{"compound": "B2 CoHf", "space_group": "Pm-3m", "method": "HISS", "remark": "not the ground state", "computed bandgap [eV]": 0.00}
{"compound": "CdSnSiO₅", "space_group": "C2/c", "system": "uniaxial [001] strain of -1.6%", "method": "DFT-PBEsol", "computed bandgap [eV]": 2.39}
{"compound": "ordered Cd₀.₇₅Zn₀.₂₅S₀.₂₅Te₀.₇₅", "space_group": "R3m", "method": "HSEsol", "computed bandgap [eV]": 1.02}
{"compound": "AuGaSe₂", "space_group": "I4̄2d", "method": "mBJ", "computed bandgap [eV]": 0.25}
{"compound": "K₂CaGeO₄", "space_group": "I4̄", "method": "DFT-r2SCAN", "computed bandgap [eV]": 4.08}
{"compound": "V₂Nb₂CN₃", "space_group": "P4mm", "system": "at the lattice parameters of Ti₂Nb₂CN₃", "method": "HSEsol", "computed bandgap [eV]": 0.00}
{"compound": "ordered Hf₀.₂Ti₀.₈Se₂", "space_group": "P3̄m1", "system": "at the lattice parameters of HfZr₄Se₁₀", "method": "DFT-HSE06", "computed bandgap [eV]": 0.66}
{"compound": "SrZn₂O₃", "space_group": "Immm", "method": "DFT-HSE06", "computed bandgap [eV]": 2.92}
{"compound": "Rh3Pd3Zn3InGa2", "space_group": "Cmm2", "system": "at 8 GPa", "method": "HSEsol", "computed bandgap [eV]": 0.00}
{"compound": "InMoO₄F", "space_group": "C2/m", "system": "at a pressure of 1.5 GPa", "method": "DD-RSH-CAM", "computed bandgap [eV]": 7.61}
{"compound": "Sc₂S", "space_group": "P4/nmm", "system": "+0.75% equibiaxial strain in (100)", "method": "r2SCAN-L", "computed bandgap [eV]": 0.00}
{"compound": "BeCdO₂", "space_group": "I4̄2d", "system": "at a pressure of 1.5 GPa", "method": "TPSSh", "computed bandgap [eV]": 2.32}